Compound, Case, Functional, Quadrupole coupling eQVzz/h of ⁶⁹Ga [MHz], Field-gradient asymmetry η, Net spin on the atom (in its Voronoi cell) [electrons], Net s spin on the atom (in its PAW sphere) [electrons], Net p spin on the atom (in its PAW sphere) [electrons], Net d spin on the atom (in its PAW sphere) [electrons]
α-GaN, "Ag interstitial defect (Ag(i)), charge +2, spin 1/2, about Cs symmetry, nucleus: Ga with 4 N at 1.94 to 1.96 Å, 2.68 Å from the atom with the most spin", HSE06, -3.14, 0.19, -0.003, -0.001, -0.004, 0.001